Calculated properties

- NbW (Amm2): r²SCAN+SOC (remark: doubtful) density of states within about 0.2 eV of the Fermi level 0.720 states/eV per atom